compound & space group & theory & E_f [eV per atom] \\
\hline
Li2KSb & R-3m & mBEEF & -0.66 \\
BaPt & P63/mmc & MACE-MPA-0 (machine-learned potential) & -0.75 \\
Sn4Ge2Si3C3 & Cm & DFT-HSE06 & 0.69 \\
Hf4P & Pm-3m & DFT-HSE06 & -0.30 \\